Computed values

HSE06 run on akimotoite (MgSiO3) in R-3, +3% biaxial strain in the (11-20) plane, other dimensions held finished: strong-absorption onset (α = 10 μm⁻¹) = 8.160 eV, reflectivity at 589 nm = 6.253 %, RI at 589 nm = 1.667, optical constant k at λ = 589 nm = 0.000, RI at 193 nm = 1.810, optical constant k at λ = 193 nm = 0.000; vs measured: unstrained MgSiO3 (enstatite): refractive index 1.65 (approximate average index)